Within r²SCAN+D3(BJ), TaWSe4 [P-3m1] ((0001) in-plane biaxial strain of +1%, no out-of-plane cell relaxation) is found to have a near-Fermi-level density of states (DOS, window half-width ≈ 0.4 eV) of 0.341 states/eV per atom, an energy difference ΔE with respect to the unstrained lattice of 3.012 meV atom⁻¹ and an average in-plane normal stress (+ tensile, − compressive) of 2.268 GPa. Within DFT-PBEsol, Ba2HfPbO6 [P4/mmm] is found to have a D_calc of 8.377 g/cm³, an average nearest-neighbor distance ⟨dNN⟩ of 2.260 Å, a lattice parameter a of 4.220 Å, a c-axis lattice parameter of 8.420 Å and a ⟨dNN⟩ (Pb site, 6-fold coordination) of 2.130 Å. Within DFT-PBEsol, a sheet of InGaTe2 is found to have a calculated lowest direct bandgap of 1.343 eV. HfTi3O8 [P2/m] (biaxially strained by -0.5% in the (001) plane) was studied in GFN1-xTB (tight binding), where its average volume per atom equals 9.7 Å3/atom. Within WC, Hg2SSe [R-3m] is found to have an average volume per atom of 21.6 Å3/atom. TaMn [Cmmm] was studied in rSCAN, where its electronic DOS g(EF) equals 1.166 states/eV per atom, its mean Fermi velocity ⟨vF⟩ equals 4.222 10⁵ m/s, its spin polarisation in the vicinity of the Fermi level equals -10.31 % and its maximum site-projected spin moment equals 2.446 Bohr magnetons. Experiment gives unstrained HgS (cinnabar, P3121) a longitudinal speed of sound of 2.4 km/s and a transverse speed of sound of 1.27 km/s. Experiment gives unstrained HgS (phase not stated) a Debye temperature of 152 K (calorimetric, extrapolated to 0 K). Within MACE-MPA-0 (machine-learned potential), HgS (mercury sulfide) [F-43m] (cell parameters taken from HgSe) is found to have a longitudinal sound velocity vl (polycrystalline) of 2.779 km/s, an isotropic aggregate VS of 1.638 km/s and a Debye temperature ΘD from the average sound velocity of 171.8 K. Ta2NbP3 [Amm2] was studied in SevenNet-0 (machine-learned potential) (remark: without LO-TO splitting), where its highest phonon wavenumber at q = 0 (without LO–TO splitting) equals 296 cm^-1.